First-principles data

indium gallium zinc oxide (InGaZnO4) in P2/m, Nb(Ga) defect, Ga and Zn ordered in rows, charge +2, atom: Zn with 4 O at 1.93 to 2.05 Å, 3.3 Å from the defect; HSE06 ΔSCF on r²SCAN geometries (remark: such values missed their lab check, which had only other elements); change in zinc 2p binding energy from its perfect-crystal value 0.91 eV
gallium zinc oxide (amorphous, 1 Ga per 2 Zn), Zn atom (with a share of the trapped electrons; neighbours O at 2.08, 2.10, 2.14 and 2.20 Å; nearest metal Zn at 2.52 Å; 4.44 Å from the defect) at interstitial H (charge -1; as a hydroxyl; nearest metals Ga at 2.4 Å, Zn at 2.5 Å, Zn at 2.5 Å, Zn at 2.6 Å and Zn at 3.0 Å); LAK ΔSCF on r²SCAN geometries (remark: not checked against measurements; a learned potential made the glass; it may ionize in a larger cell; metals trap two of the electrons, and in HSE06 such forms are almost never as stable as charge +1; without the cell's charged background, about 0.2 eV higher per unit of positive charge); Zn 2p core-level shift (CLS) from the mean Zn binding energy in the pristine film -0.47 eV